First-principles data

- gaseous CF3CH2, name: 2,2,2-trifluoroethyl radical: ωB97X-D3(BJ) E$_{ZPE}$ 1.028 eV, lowest vibrational frequency in the harmonic approximation 105 cm⁻¹, highest harmonic vibrational frequency 3330 cm⁻¹
- NiAl in Pm-3m, No. 221, V_Al–F complex, F coordinated by 2 Al, one Ni displaced from its lattice site onto the Al sublattice, vacancy formation energy included, F from HF releasing H$_{2}$, elemental Al reference: RPBE on rescaled r2SCAN geometries (remark: not checked against measurements) energy of solution ΔE$_{sol}$ (ZPE not included) 3.26 eV, E$_{sol}$ incl. r2SCAN ZPE 3.20 eV
- h-BN in P6$_{3}$/mmc, No. 194, P in an interstitial position: r2SCAN+rVV10 (remark: the spin is unsure; a lower state may be missing) P site-projected magnetic moment inside the PAW augmentation sphere, defect charge +2 0.39 μB, P site-projected magnetic moment inside the PAW augmentation sphere, defect charge +1 0.72 μB, P site-projected magnetic moment inside the PAW augmentation sphere, defect charge 0 0.34 μB, P site-projected magnetic moment inside the PAW augmentation sphere, defect charge -2 0.18 μB
- amorphous InGaZnO4 with 6.9 OH per nm², surface O atom (bonded to Zn and Ga, and to Al of the adsorbate; 0.4 Å below the adsorbate-free surface's top heavy atom) beside intact adsorbed AlMe2(OiPr), coverage 0.86 per nm²: PBEsol ΔSCF on r2SCAN+rVV10 geometries (remark: its lab check passed, but had no case like this; one small patch, and a learned potential made the glass; the surface is metastable, as it has a lower form; a bond of the surface opens) O 1s XPS peak position on a binding-energy scale zeroed at the adsorbate-free surface's vacuum level and calibrated with one measured line 535.21 eV, O 1s core-level shift with respect to the substrate line 0.56 eV
- Sc solute at the (10-12)[1-210] symmetrical tilt grain boundary in hcp Ru, substitutional at a Ru site 1.9 Å from the GB plane, one solute per 0.69 nm²: r2SCAN (remark: this method missed its lab check) E$_{seg}$ relative to a substitutional site in bulk Ru (negative if bound) -0.19 eV
- O-enriched TiN(001)/monoclinic HfO$_{2}$(010)/TiN(001) heterostructure (O excess of 3.7 nm⁻²), N atom (bonded to 4 Ti at 1.94 to 2.32 Å and 1 La at 2.34 Å; bonded to the added La; in the electrode's outer plane) at La on Ti's site (0.5 Å outside the electrode's outer plane) in a stack: r2SCAN (remark: one small model of the interface) N Bader charge (ground state) -1.61 e
- diamond (C), single vacancy neighboring substitutional As, charge 0, spin 1/2, about C2h symmetry, nucleus: C with 4 C at 1.54 to 1.56 Å, 1.54 Å from the atom with the most spin, mean of 4 alike: DD-PBE0 on HSE06 geometries isotropic ¹³C hyperfine coupling constant -5.37 MHz, ¹³C anisotropic hyperfine parameter b (A∥ = a + 2b) 0.71 MHz, atomic spin population (Voronoi partitioning) 0.001 electrons
- freestanding (110)-oriented tetragonal Hf$_{0.5}$Zr$_{0.5}$O$_{2}$ (P42/nmc) thin film with a thickness of 6 cation layers, indexed using lattice parameters 3.6, 3.6 and 5.2 Å, Hf planes alternating with Zr planes, 2 additional peroxidic O per 26 Å² on each of the two surfaces: r2SCAN+rVV10 (remark: not checked against measurements; it may have no barrier to the lower form; only metastable) average bond length in cation layer 1 from the surface (averaged over both surfaces) 2.101 angstrom, average bond length in cation layer 2 from the surface (averaged over both surfaces) 2.148 angstrom, average bond length in cation layer 3 from the surface (averaged over both surfaces) 2.146 angstrom